First-principles data

Crystal; Space group; Method; ΔHf [eV per atom]
InAlO3; R3; r²SCAN; -2.43
Ti4CoIrNi2Si4; Pm; r²SCAN; -0.88